DFT results

DD-PBE0 on HSE06 geometries gives the nitrogen–magnesium complex (N<sub>O</sub>–Mg<sub>In</sub>) in bixbyite indium sesquioxide (space group Ia-3) (charge +2, spin 1, on the In site with 6 O at a mean 2.19 Å, about C1 symmetry, nucleus: In with 5 O at 2.09 to 2.19 Å and 1 N at 2.55 Å, 2.55 Å from the atom with the most spin) (remark: the isotropic part lacks core polarization) an isotropic ¹¹⁵In hyperfine coupling a of -21.5 MHz and an axial ¹¹⁵In hyperfine coupling b (A∥ = a + 2b) of 5.99 MHz.